Computed values

Compound, Symmetry, Case, Method, Result
magnesium cadmium mercury telluride (MgCd6HgTe8), P1, "neutral missing Te atom (site 7 of 8), 32-atom cell", r²SCAN, average outward displacement of the defect's nearest neighbors -0.160 Å; maximum atomic displacement in the host lattice 0.966 Å
francium potassium chromium oxide (FrK2CrO4), I-42m, "(100) surface plane, 12.7 Å film", HSE06, ionization energy 4.3 eV